Calculated properties

Formula & System & Method & Result \\
\hline
[RuF2(OH)3(H2O)]2- (solvent: water) & geometry: octahedral, multiplicity: 2 & B3LYP-D4/C-PCM with no outer waters & shortest ruthenium–fluorine bond length 2.058 angstrom; Ru–F bond length (max) 2.065 angstrom; shortest Ru–OH bond length 1.996 angstrom; d_max(Ru–OH) 2.058 angstrom; r(Ru–O_water) 2.206 angstrom \\
aqueous [RuF6]²⁻ & octahedral, triplet & B3LYP-D4/C-PCM with no outer waters & shortest ruthenium–fluorine bond length 1.903 angstrom; Ru–F bond length (max) 1.960 angstrom \\
water-solvated [RuF4(H2O)2] complex & six-coordinate octahedral, total spin 1 & B3LYP-D4/C-PCM with no outer waters & shortest ruthenium–fluorine bond length 1.881 angstrom; Ru–F bond length (max) 1.919 angstrom; r(Ru–O_water) 2.069 angstrom \\
[RuF3(OH)(H2O)2]- (solvent: water) & geometry: octahedral, multiplicity: 2 & B3LYP-D4/C-PCM with no outer waters & shortest ruthenium–fluorine bond length 2.002 angstrom; Ru–F bond length (max) 2.031 angstrom; Ru–OOH distance 1.977 angstrom; r(Ru–O_water) 2.122 angstrom \\